First-principles data

r2SCAN-D4//PBE0-D3(BJ) predicts that the gas-phase reaction SnH3(OiPr) → SnH2 + iPrOH (remark: not checked against measurements) has a single-step enthalpy barrier at 298 K of 172.8 kJ/mol.
ωB97M(2)//PBE0-D3(BJ) gives the gas-phase reaction TiBr4 + H2O → TiBr3(OH) + HBr (remark: not checked against measurements; the barrier from the reactants' complex may be much higher) a Δ‡H (one step, 298 K, from separated reactants) of 55.7 kJ/mol.
PBE0-D3(BJ)//ωB97X-D3(BJ) predicts that the gas-phase ligand-exchange reaction TiCl₄ + SiH₃N(CH₃)₂ → Ti(N(CH₃)₂)Cl₃ + SiH₃Cl (remark: not checked against measurements) has a 298 K activation enthalpy for the singlet channel measured from the separated-reactant asymptote of 27.1 kJ/mol.
ωB97M-V//PBE0-D3(BJ) in PySCF gives the gas-phase reaction BH2(tBu) → BH3 + Me2C=CH2 (remark: this method missed its lab check; the saddle lies below the separated products) a single-step enthalpy barrier at 298 K of 71.7 kJ/mol.
rev-vdW-DF2//PBE0-D3(BJ) predicts that the gas-phase reaction Co(iPr-amd)2 → CoH(iPr-amd) + CH3CH(CH3)NC(CH3)NC(CH3)CH3 (iPr-amd: N,N'-diisopropylacetamidinate) (remark: the same calculation in ωB97M-V missed its lab check on main-group barriers; the saddle lies below the separated products) has a single-step activation enthalpy at 298 K of 136.2 kJ/mol.
ωB97M(2)//PBE0-D3(BJ) gives the gas-phase reaction Te(SiMe3)2 + NH3 → Te(SiMe3)(NH2) + SiHMe3 (remark: not checked against measurements; the barrier from the reactants' complex may be much higher) a Δ‡H (one step, 298 K, from separated reactants) of 320.9 kJ/mol.
ωB97M(2)//PBE0-D3(BJ) gives the gas-phase reaction Ga(NEt2)3 → Ga(NHEt)(NEt2)2 + C2H4 (remark: not checked against measurements) a single-step enthalpy barrier at 298 K of 268.9 kJ/mol.
r2SCAN-D4//ωB97M-V predicts that the gas-phase reaction Hf(NiPr2)4 → HfH(NiPr2)3 + iPrN=CMe2 (remark: not checked against measurements) has a single-step enthalpy barrier at 298 K of 152.5 kJ/mol.
r2SCAN-D4//ωB97M-V predicts that the gas-phase reaction SiI(CH3)3 → Si(CH2)(CH3)2 + HI (remark: the same calculation in ωB97M-V missed its lab check on main-group barriers; the saddle lies below the separated products) has a single-step activation enthalpy at 298 K of 271.6 kJ/mol.
ωB97M-V//ωB97X-D3(BJ) gives the gas-phase reaction HfCl4 + cyclo[OSiH2OSiH2OSiH2OSiH2] → Hf(OSiH2OSiH2OSiH2OSiH2Cl)Cl3 (second reactant: a molecular model of a siloxane ring of four Si; surface modeled: silica) (remark: not checked against measurements; another of the model's groups binds in the highest saddle, which may lie too low) a 298 K activation enthalpy for the singlet channel measured from the separated-reactant asymptote of 19.1 kJ/mol.
CCSD(T)//PBE0-D3(BJ) gives the gas-phase reaction TeI2 + H2O → TeI(OH) + HI (remark: not checked against measurements; the barrier from the reactants' complex may be much higher) a Δ‡H (one step, 298 K, from separated reactants) of 150.4 kJ/mol.
r2SCAN-D4//ωB97X-D3(BJ) predicts that the gas-phase reaction between SnCl₂ and atomic H yielding SnCl and HCl by abstraction (remark: the same calculation in ωB97M-V missed its lab check on activation energies; the saddle lies below the separated products) has an activation enthalpy at 298 K relative to the separated reactants on the doublet surface of -32.4 kJ/mol.
ωB97M-V//PBE0-D3(BJ) gives the gas-phase reaction Si(vinyl)Cl3 → SiHCl3 + C2H2 (remark: not checked against measurements) a single-step enthalpy barrier at 298 K of 376.1 kJ/mol, a ΔG‡ (298 K, 1 bar), one step of 378 kJ/mol, a ΔG‡ (500 K, 1 bar), one step of 378 kJ/mol and a ΔG‡ (700 K, 1 bar), one step of 378 kJ/mol.
CCSD(T)//PBE0-D3(BJ) predicts that the gas-phase reaction Zn(NEt2)2 → Zn(NHEt)(NEt2) + C2H4 (remark: not checked against measurements) has a single-step enthalpy barrier at 298 K of 264.6 kJ/mol.
PBE0-D3(BJ) predicts that the gas-phase reaction Si(NHtBu)4 → Si(NH2)(NHtBu)3 + Me2C=CH2 (remark: not checked against measurements) has a single-step enthalpy barrier at 298 K of 270.6 kJ/mol and a one-step activation entropy at 298 K and 1 bar of -3 J/(mol K).
PBE0-D3(BJ)//ωB97X-D3(BJ) predicts that the gas-phase reaction MoOCl4 + cyclo[OSiH2OSiH2OSiH2] → MoO(OSiH2OSiH2OSiH2Cl)Cl3 (second reactant: a molecular model of a siloxane ring of three Si; surface modeled: silica) (remark: not checked against measurements) has a 298 K activation enthalpy for the singlet channel measured from the separated-reactant asymptote of 61.7 kJ/mol.